Calculated properties

cubic perovskite SrFeO$_3$
functional: HSE06
near-Fermi-level density of states (DOS, window half-width ≈ 0.2 eV): 0.077 states/eV per atom
spin polarisation in the vicinity of the Fermi level: 100 %
maximum spin magnetic moment on a single atom: 3.637 μ_B
measured: ordered moment = 2.7 μB (perovskite, for Fe, 77 K, helical spin structure)